Simulation summary

Nb3WSeTe7 (space group R3m)
functional: vdW-DF-cx
density of states within about 0.4 eV of the Fermi level: 0.636 states/eV per atom

Sn4S5Se2Te (space group P3m1)
functional: LDA
density of states within about 0.4 eV of the Fermi level: 0.161 states/eV per atom

IrGe4 (space group P3121), uniaxial strain ∥ [11-20]: +2%
functional: PBEsol
density of states within about 0.4 eV of the Fermi level: 0.248 states/eV per atom
energy relative to the unstrained cell: 2.811 meV/atom
uniaxial stress, positive in tension: 2.679 GPa

FeZn12 (space group Im-3)
functional: optB88-vdW
density of states within about 0.4 eV of the Fermi level: 0.430 states/eV per atom
spin polarisation near the Fermi level: -14.20 %
largest spin moment on one atom: 1.756 μB

Al5Te6 (space group C2/m), in the unit cell of In5Te6
functional: PBEsol
density of states within about 0.4 eV of the Fermi level: 0.316 states/eV per atom
shear modulus (Hill average): 15.18 GPa
Young's modulus (Hill average): 35.57 GPa
Poisson's ratio (Hill average): 0.171
longitudinal speed of sound in a polycrystal: 2.902 km/s
transverse speed of sound in a polycrystal: 1.828 km/s

Mo3VSe4Te4 (space group Pm), -4.5% uniaxial strain along [010], other dimensions held
functional: OFR2
density of states within about 0.4 eV of the Fermi level: 0.396 states/eV per atom

Ta3NbCo8Ga4 (space group Pm-3m), spins alternating (001) planes
functional: MS-B86bl
remark: doubtful: the cells may differ in a second way, such as a distortion that only some of them made, so their differences needn't come from the stated change
density of states within about 0.4 eV of the Fermi level: 0.503 states/eV per atom

Cu2SiTe3 (space group Cm)
functional: MGGAC
density of states within about 0.4 eV of the Fermi level: 0.261 states/eV per atom

Cr5B3 (space group I4/mcm), at a pressure of 6 GPa
functional: r2SCAN-L
density of states within about 0.4 eV of the Fermi level: 0.802 states/eV per atom

V2ZrPd4Ge2Si2 (space group Immm), in the unit cell of Hf2ZrPd4Ge2Si2
functional: HSE06
density of states within about 0.4 eV of the Fermi level: 0.457 states/eV per atom

dinickel silicide (space group Pnma), (100) biaxial strain, ε = -2.25%
functional: mBEEF
density of states within about 0.4 eV of the Fermi level: 0.352 states/eV per atom

Fe2Mo (space group P63/mmc), (11-20) biaxial strain, ε = +0.75%
functional: vdW-DF2
remark: doubtful
density of states within about 0.4 eV of the Fermi level: 1.150 states/eV per atom
spin polarisation near the Fermi level: 12.36 %
largest spin moment on one atom: 1.233 μB

TiV2CN2 (space group I4/mmm)
functional: r2SCAN
density of states within about 0.4 eV of the Fermi level: 0.628 states/eV per atom

Pd2Bi (space group Cmc21)
functional: HSE06
density of states within about 0.4 eV of the Fermi level: 0.268 states/eV per atom

Ta3Nb4Fe (space group P4/mmm), magnetic ordering: ferromagnetic
functional: PBEsol
density of states within about 0.4 eV of the Fermi level: 1.065 states/eV per atom
spin polarisation near the Fermi level: 2.82 %
largest spin moment on one atom: 1.012 μB

Ti3NbSi2 (space group Fmm2)
functional: PBEsol
density of states within about 0.4 eV of the Fermi level: 0.600 states/eV per atom

Pd5Ge (space group C2/m)
functional: WC
density of states within about 0.4 eV of the Fermi level: 0.739 states/eV per atom

Y3As2Bi (space group P-3m1), P-3m1 order with 17% unlike pairs
functional: MS-PBEl
density of states within about 0.4 eV of the Fermi level: 0.157 states/eV per atom

lanthanum chromate(V) (space group I41/a), spin-restricted
functional: r2SCAN
density of states within about 0.4 eV of the Fermi level: 0.764 states/eV per atom
energy relative to the ferromagnetic start: 415.1 meV per Cr atom

PdPbS (space group Pca21)
functional: WC
density of states within about 0.4 eV of the Fermi level: 0.299 states/eV per atom

HfZr3Co4Ni4In4 (space group P-43m)
functional: HSE06
density of states within about 0.4 eV of the Fermi level: 0.146 states/eV per atom
spin polarisation near the Fermi level: 81.62 %
largest spin moment on one atom: 1.789 μB

Co9AgCu2 (space group P-1)
functional: r2SCAN
density of states within about 0.4 eV of the Fermi level: 0.822 states/eV per atom
spin polarisation near the Fermi level: -69.06 %
largest spin moment on one atom: 1.937 μB

TaNbCo4 (space group P-3m1)
functional: rSCAN
density of states within about 0.4 eV of the Fermi level: 1.205 states/eV per atom
spin polarisation near the Fermi level: -17.99 %
largest spin moment on one atom: 1.720 μB

MoNi9As2 (space group P4/mmm), (110) biaxial strain, ε = +3.6%
functional: PBEsol
density of states within about 0.4 eV of the Fermi level: 1.051 states/eV per atom
energy relative to the unstrained cell: 28.59 meV/atom
mean in-plane stress, positive in tension: 11.17 GPa

Zr8Ir5RhFe2 (space group Cm)
functional: HISS
density of states within about 0.4 eV of the Fermi level: 0.521 states/eV per atom

4Hc-tantalum(IV) selenide (space group P63mc), under biaxial strain of +1% in the (0001) plane, other dimensions fixed
functional: HLE17
density of states within about 0.4 eV of the Fermi level: 0.722 states/eV per atom

Ca8Hg6AlCd (space group Cmmm)
functional: PBEsol
density of states within about 0.4 eV of the Fermi level: 0.589 states/eV per atom

Sn3SSe3Te2 (space group P3m1), P3m1 order with 0% unlike pairs
functional: r2SCAN+D3(BJ)
density of states within about 0.4 eV of the Fermi level: 0.207 states/eV per atom
energy relative to the P3m1 order with 25% unlike pairs: -0.201 meV/atom

InGa5P2Sb4 (space group P3m1), on the lattice of InGa5P2As4
functional: N12
density of states within about 0.4 eV of the Fermi level: 0.102 states/eV per atom

In4Sn4Bi3Sb (space group P-43m), at 2 GPa
functional: PBEsol
remark: doubtful
density of states within about 0.4 eV of the Fermi level: 0.318 states/eV per atom

Mg8Pd2Ag4SnSi (space group C2/m), at a pressure of 9 GPa
functional: mTASK
density of states within about 0.4 eV of the Fermi level: 0.226 states/eV per atom

TiPt4Te10 (space group C2/m), at a pressure of 3 GPa
functional: rev-vdW-DF2
density of states within about 0.4 eV of the Fermi level: 0.474 states/eV per atom